{"compound": "monoclinic HfO2", "space_group": "P21/c", "system": "Sr on Hf's site next to Ta on Hf's site, charge 0, spin 1/2, about C1 symmetry, nucleus: Hf with 7 O at 2.02 to 2.46 Å, 2.03 Å from the atom with the most spin", "method": "r2SCAN on HSE06 geometries", "remark": "the isotropic part lacks core polarization", "isotropic hyperfine coupling constant of ¹⁷⁷Hf [MHz]": -20.8, "axial part (A∥ − A_iso)/2 of the ¹⁷⁷Hf hyperfine tensor [MHz]": -0.80}